Calculated properties

Fe₂Ge (P6̄2m) by r²SCAN + SOC → magnetic anisotropy constant -0.71 MJ/m³, magnetic anisotropy energy -0.083 meV per magnetic atom, spin magnetisation 1.38 T
RhPd14Pt (Amm2) by r2SCAN → sizes of spin moments (with spin-orbit coupling, Rh) 1.32 μB, sizes of spin moments (with spin-orbit coupling, Pd) 0.42 μB, sizes of spin moments (with spin-orbit coupling, Pt) 0.49 μB, net spin moment (with spin-orbit coupling) 7.36 μB per formula unit